Computed values

r²SCAN+rVV10 run on F- and NH-terminated amorphous Si₃N₄ (4.3 and 4.3 per nm², respectively), C atom (bonded to 3 H and Al; one of 2 alike) of intact adsorbed AlMe2Cl, coverage = 0.86/nm2 (remark: one small patch, and a learned potential made the glass; the surface is metastable, as it has a lower form) finished: minimum bond distance r_min(C–H) = 1.09 Å, distance from C to its farthest bonded H neighbor = 1.10 Å, C–Al bond length = 1.95 Å, vertical distance above the highest heavy atom of the adsorbate-free surface = 2.1 Å
transition-state theory on RPBE run on single Fe adatom at a type-A step edge (square microfacet) of Co(0001) (remark: the same calculation in r2SCAN+rVV10 missed its lab check on barriers) finished: step-edge diffusion hop rate per path along the lower side of the step at 25 °C = 8.5e+07 s⁻¹, step-edge diffusion hop rate per path along the lower side of the step at 100 °C = 6.8e+08 s⁻¹, step-edge diffusion hop rate per path along the lower side of the step at 250 °C = 7.2e+09 s⁻¹, step-edge diffusion hop rate per path along the lower side of the step at 400 °C = 2.7e+10 s⁻¹